First-principles data

Task: estimate the LAK on r²SCAN geometries result for a Ga atom (bonded to 4 O at 1.82 to 1.88 Å) in non-crystalline In–Ga–Zn oxide with [In]:[Ga]:[Zn] = 3:1:1 (quenched, defect-free, sample ID 6) (remark: such values missed their lab check; a learned potential made the glass).
Answer: quadrupole coupling C_Q of ⁷¹Ga -10.9 MHz

Task: estimate the LAK on r²SCAN geometries result for a Ga atom (bonded to 6 O; 3.10 Å from the defect) at interstitial H (charge -1; as H on metal; nearest metals Ga at 1.6 Å, Ga at 1.8 Å, Zn at 2.8 Å, Ga at 3.1 Å and In at 3.2 Å) in amorphous In-Ga-Zn oxide (In:Ga:Zn = 1:4:1) (remark: such values missed their lab check; a learned potential made the glass; usually not the lowest form at this charge).
Answer: quadrupole coupling C_Q of ⁷¹Ga 13.3 MHz

Task: estimate the r2SCAN result for a Ga atom (bonded to 5 O; 2.27 Å from the defect) at interstitial H (charge +1; as a hydroxyl; nearest metals Zn at 2.2 Å, Ga at 2.3 Å, Zn at 2.4 Å, Zn at 2.6 Å and Ga at 2.6 Å) in amorphous Ga-Zn oxide (Ga:Zn = 1:1) (remark: such values missed their lab check; a learned potential made the glass).
Answer: quadrupole coupling C_Q of ⁷¹Ga -10.4 MHz and field-gradient asymmetry η 0.72

Q: What does LAK on r²SCAN geometries give for a Ga atom (bonded to 4 O at 1.83 to 1.87 Å) in amorphous In-Ga mixed oxide with a molar In-to-Ga ratio of 1:1 (quenched, defect-free, sample ID 5) (remark: such values missed their lab check; a learned potential made the glass; the sign means little, as η is near 1)?
A: The quadrupole coupling C_Q of ⁷¹Ga is -9.1 MHz.

Q: What does LAK on r²SCAN geometries give for a Ga atom (bonded to 4 O; 3.78 Å from the defect) at interstitial H (charge -1; as H on metal; nearest metals Ga at 1.7 Å, Ga at 1.8 Å, Zn at 2.7 Å, Zn at 3.0 Å and Ga at 3.1 Å) in amorphous Ga-Zn mixed oxide with a molar Ga-to-Zn ratio of 2:1 (remark: such values missed their lab check; a learned potential made the glass; usually not the lowest form at this charge)?
A: The quadrupole coupling C_Q of ⁷¹Ga is -16.1 MHz.

Q: What does r2SCAN give for a Ga atom (bonded to 4 O; 3.28 Å from the defect) at an O vacancy (charge 0; the missing O was bonded to 2 Ga and 1 Zn; nearest metals Ga at 1.2 Å, Ga at 1.6 Å, Zn at 2.5 Å, Ga at 3.1 Å and Ga at 3.3 Å) in amorphous Ga-Zn mixed oxide with a molar Ga-to-Zn ratio of 5:1 (remark: such values missed their lab check; a learned potential made the glass)?
A: The quadrupole coupling C_Q of ⁷¹Ga is 17.0 MHz and the field-gradient asymmetry η is 0.20.

Q: What does LAK on r²SCAN geometries give for a Ga atom (bonded to 4 O; 2.72 Å from the defect) at interstitial H (charge -1; as H on metal; nearest metals Ga at 1.5 Å, Ga at 2.7 Å, Ga at 2.8 Å, Ga at 2.9 Å and Ga at 3.1 Å) in amorphous In-Ga mixed oxide with a molar In-to-Ga ratio of 1:5 (remark: such values missed their lab check; a learned potential made the glass; usually not the lowest form at this charge; the sign means little, as η is near 1)?
A: The quadrupole coupling C_Q of ⁷¹Ga is -17.1 MHz.

Q: What does LAK on r²SCAN geometries give for a Ga atom (bonded to 4 O; 2.88 Å from the defect) at interstitial H (charge -1; as H on metal; nearest metals Ga at 1.6 Å, In at 1.9 Å, Ga at 2.9 Å, Ga at 3.3 Å and In at 3.6 Å) in amorphous In-Ga oxide (In:Ga = 1:2) (remark: such values missed their lab check; a learned potential made the glass; usually not the lowest form at this charge)?
A: The quadrupole coupling C_Q of ⁷¹Ga is -17.1 MHz.

Q: What does LAK on r²SCAN geometries give for a Ga atom (bonded to 4 O; 3.69 Å from the defect) at interstitial H (charge -1; as a hydroxyl; nearest metals Ga at 2.5 Å, Ga at 2.5 Å, Ga at 2.8 Å, Ga at 2.9 Å and Ga at 3.1 Å) in amorphous-phase Ga2O3 (remark: such values missed their lab check; a learned potential made the glass; metals trap two of the electrons; the sign means little, as η is near 1)?
A: The quadrupole coupling C_Q of ⁷¹Ga is 7.1 MHz.

Task: estimate the LAK on r²SCAN geometries result for a Ga atom (with a share of the trapped electrons; neighbours O at 1.81, 1.88 and 1.89 Å; nearest metal Zn at 2.70 Å; 3.35 Å from the defect) at interstitial H (charge -1; as a hydroxyl; nearest metals Zn at 2.2 Å, Zn at 2.4 Å, Zn at 2.5 Å, In at 3.0 Å and In at 3.1 Å) in amorphous In-Ga-Zn oxide (In:Ga:Zn = 3:2:1) (remark: such values missed their lab check; a learned potential made the glass; the structure isn't a minimum in HSE06; it may ionize in a larger cell; metals trap two of the electrons, and in HSE06 such forms are almost never as stable as charge +1).
Answer: quadrupole coupling C_Q of ⁷¹Ga 16.5 MHz and field-gradient asymmetry η 0.24

Q: What does HSE06 on r²SCAN geometries give for a Ga atom (bonded to 5 O; to 4 O without the defect; 3.69 Å from the defect) at an O vacancy with one H 2.9 Å away (charge -1; as H on metal; the missing O was bonded to 2 In and 2 Ga; the metals nearest to the vacant site are Zn at 0.9 Å, In at 2.2 Å, In at 2.4 Å, Ga at 2.6 Å and Zn at 3.4 Å) in non-crystalline In–Ga–Zn oxide with [In]:[Ga]:[Zn] = 2:3:1 (remark: such values missed their lab check; a learned potential made the glass; metals trap two of the electrons, and in HSE06 such forms are almost never as stable as charge +1)?
A: The quadrupole coupling C_Q of ⁷¹Ga is -26.1 MHz.

Task: estimate the HSE06 on r²SCAN geometries result for a Ga atom (bonded to 4 O; to 5 O without the defect; 3.93 Å from the defect) at an O vacancy with one H 2.3 Å away (charge -1; as H on metal; the missing O was bonded to 3 In and 1 Ga; the metals nearest to the vacant site are In at 1.9 Å, In at 1.9 Å, Ga at 2.1 Å, In at 2.6 Å and Ga at 3.6 Å) in amorphous-phase InGaZnO4 (remark: such values missed their lab check; a learned potential made the glass; it may ionize in a larger cell; metals trap two of the electrons, and in HSE06 such forms are almost never as stable as charge +1).
Answer: quadrupole coupling C_Q of ⁷¹Ga 20.1 MHz